First-principles data

At the r2SCAN level, Mn16Ge3SbTe8 (C2/m) shows a magnetization M of 0.00 μB per atom.

According to r2SCAN, CsK3O (Pnma) has a magnetization M of 0.00 μB per atom.

According to r2SCAN, Ag2ZnO2 (C2/c) has a magnetization M of 0.00 μB per atom.

According to r2SCAN, W2RhPt3 (Pmn21) has a magnetization M of 0.00 μB per atom.

At the HSE06 level, Pb2ZrTiO6 (I4mm) shows a magnetization M of 0.00 μB per atom.

According to r2SCAN, CoMn2N3 (P-3m1) (remark: the magnetic order is undecided) has a magnetization M of 0.00 μB per atom.

At the PBEsol level, Ti4NbN4 (I4/m) shows a magnetization M of 0.00 μB per atom.

At the r2SCAN level, Fe3Ni (Pm-3n) shows a magnetization M of 2.29 μB per atom.

At the HSE06 level, RbCuS (P63/mmc) shows a magnetization M of 0.00 μB per atom.

At the HSE06 level, SrPt2As2 (Pbcn) shows a magnetization M of 0.00 μB per atom.

According to HSE06, Li3Zr4Ni4In3Sn (R3m) has a magnetization M of 0.00 μB per atom.

According to r2SCAN, ZrSi2O6 (C2/c) has a magnetization M of 0.00 μB per atom.

According to HSE06+D3, AgSn2P3 (Cmc21) has a magnetization M of 0.00 μB per atom.

According to r2SCAN, AlS (Pnma) has a magnetization M of 0.00 μB per atom.

At the r²SCAN+rVV10 level, KBa3Hf2Nb2O12 (P4/mmm) (remark: the magnetic order is undecided) shows a magnetization M of 0.03 μB per atom.

At the r2SCAN level, CaTa2O6 (P42/mnm) shows a magnetization M of 0.00 μB per atom.